DFT results

Formula  Symmetry  System  Theory  Adsorption energy ΔE_C calculated with the BEEF-vdW functional [eV]  Adsorption energy ΔE_O calculated with the BEEF-vdW functional [eV]  Difference in adsorption energies ΔE_ads(C) − ΔE_ads(O) at the BEEF-vdW level [eV]
HfPtSi  Pnma  (210) surface, slab: large  BEEF-vdW, on RPBE's structures  1.95  -1.95  3.897